Computed values

* amorphous InGaZnO4 of low density (4.75 g/cm³), O atom (bonded to 2 In and 1 Zn; 3.01 Å from the defect) at an O vacancy holding one H (charge +1; as H on metal; the missing O was bonded to 2 In and 1 Ga; nearest metals Ga at 1.9 Å, In at 2.1 Å, In at 2.5 Å, Ga at 3.3 Å and In at 3.7 Å): r2SCAN meta-GGA (remark: not checked against measurements; a learned potential made the glass; without the cell's charged background, about 0.2 eV higher per unit of positive charge; with the core hole its sign may differ) initial-state O 1s binding-energy shift (relative to its element's mean in the defect-free film) 0.20 eV, initial-state O 1s binding-energy shift (relative to the same atom without the defect) 0.43 eV